Calculated properties

Formula  Symmetry  Case  Theory  Remark  Lowest stable charge state [e]
2H-MoSe2  -  substitutional germanium impurity at the molybdenum site (Ge_Mo)  r²SCAN+rVV10 with HSE06 band edges  -  -2
ZB GaAs  -  substitutional tantalum impurity at the gallium site (Ta_Ga)  HSE06  -  0.00
molybdenite (MoS2)  P63/mmc, No. 194  titanium in an interstitial position (Ti_i)  r²SCAN+rVV10 with HSE06 band edges  a lower state may be missing  0.00
2H-WSe2  P63/mmc, No. 194  substitutional germanium impurity at the tungsten site (Ge_W)  HSE06  -  -2
HfZrO4  Cmmm  interstitial Ta  r²SCAN with HSE06 band edges  a lower state may be missing; the carriers may be the host's own; a charge may not be stable; a further charge may be stable  -3
3C-SiC  -  substitutional ruthenium impurity at the silicon site (Ru_Si)  HSE06  -  0.00
B-Ta2O5  C2/c, No. 15  substitutional zinc impurity at the tantalum site (Zn_Ta)  HSE06  -  -3
γ-InSe  -  aluminum in an interstitial position (Al_i)  HSE06  a lower state may be missing; a further charge may be stable; this method missed its lab check  0.00
sinoite (Si2ON2)  -  substitutional arsenic impurity at the silicon site (As_Si)  r²SCAN with HSE06 band edges  a charge may not be stable; the carriers may be the host's own; a further charge may be stable; this method missed its lab check  -4
2H-WS2  P63/mmc  Pb on W's site  r²SCAN+rVV10 with HSE06 band edges  -  -2
CaF2  Fm-3m, No. 225  titanium in an interstitial position (Ti_i)  DD-RSH-CAM  a lower state may be missing; a further charge may be stable; this method missed its lab check  0.00
normal spinel MgAl2O4  -  fluorine in an interstitial position (F_i)  DD-RSH-CAM  a lower state may be missing; a further charge may be stable; this method missed its lab check  -1
Al7BN8  Cm, No. 8  magnesium in an interstitial position (Mg_i), an ordered alloy  r²SCAN with HSE06 band edges  a lower state may be missing; the guest may have taken a host atom's site; the carriers may be the host's own; a further charge may be stable  0.00
m-HfO2  -  nitrogen in an interstitial position (N_i)  DD-RSH-CAM  a lower state may be missing; the guest may have taken a host atom's site; a further charge may be stable; this method missed its lab check  -3
rock-salt MgO  -  platinum in an interstitial position (Pt_i)  HSE06  a lower state may be missing; a further charge may be stable; this method missed its lab check  0.00
alpha-AlF3  -  substitutional carbon impurity at the fluorine site (C_F)  r²SCAN with HSE06 band edges  a further charge may be stable; a charge may not be stable  -3